- orthorhombic Sr$_{3}$Cu$_{8}$Zn$_{3}$ (space group Immm): DFT (r2SCAN) imaginary dielectric function ε$_{2}$ (interband only) at 3 eV 5.6, imaginary dielectric function ε$_{2}$ (interband only) at 5 eV 4.0